Computed values

Within DFT (PBEsol), Mg5Pb [P-62m] is found to have a lattice constant a of 5.608 Å and a lattice constant c of 5.158 Å.
Within r2SCAN+rVV10, In substituting for Ge (site 2 of 3) in BrGe3I5 [P3m1] (16.7% In-doped) is found to have a lattice constant a of 4.197 Å, a lattice constant c of 20.58 Å, a mean distance from the doped site to its 6 nearest neighbours of 3.093 Å and a change in volume per atom of 0.928 %.
Cl3MgTl [P63/mmc] was studied in DFT (PBEsol), where its hole mass (harmonic mean over directions) equals 1.661 m_e.
Cl substituting for C in Ti4CN3 [R-3m] (1 in 4) was studied in DFT (PBEsol), where its substitution energy equals 1.67 eV.
Sc6AlInN8 [Cm] was studied in DFT (PBE), where its hole mass (harmonic mean over directions) equals 0.441 m_e.
NiSi2Ti [P4/mmm] was studied in DFT (PBEsol), where its density of states within about 0.4 eV of the Fermi level equals 0.496 states/eV per atom.
A (001) slab of rock-salt SbSc [Fm-3m] (d_slab = 8.8 Å) was studied in DFT (PBE), where its density of states within about 0.2 eV of the Fermi level equals 0.185 states/eV per atom.
Br2ITl3 [P-6m2] was studied in DFT (PBEsol), where its mean electron mass equals 0.22 m_e.
Within AM05, Bi2P2STe2 [P2/m] (remark: doubtful: the cell and its end members may not have kept one structure) is found to have an energy of mixing from Bi2P2Te3 and Bi2P2S3 in the R-3m structure of 12.44 meV/atom.
Within GW (G0W0@PBE), HfO8TiZr2 [P1] is found to have a theoretical band gap of 4.91 eV.
A freestanding sheet of PSi was studied in DFT (PBE), where its electron affinity equals 3.95 eV.
Co2MnNi [Pmm2] was studied in DFT (LDA) (remark: doubtful: it includes the strain energy of another functional's geometry), where its energy of formation equals 0.13 eV/atom.
Neutral antisite Ti on the Hf sublattice in HfNTi [Pmn21] (supercell of 24 atoms) was studied in DFT (PBEsol), where its density of states within about 0.4 eV of the Fermi level equals 0.511 states/eV per atom.
Within DFT (PBE), Si substituting for Ga in GaH2LiNa [I4mm] (site fraction 1/5) is found to have a lattice constant a of 3.015 Å, a lattice constant c of 14.15 Å, a mean distance from the doped site to its nearest neighbour of 1.602 Å and a change in volume per atom of -1.469 %.
A (11-20) slab of CTaW [P3m1] (d_slab = 6.1 Å) was studied in DFT (PBE), where its density of states within about 0.2 eV of the Fermi level equals 0.708 states/eV per atom.
The (11-20) surface of In2Ga3As5 [R3m] (4.1 Å film) was studied in MACE-MPA-0 (machine-learned potential), where its surface energy equals 0.43 J/m2.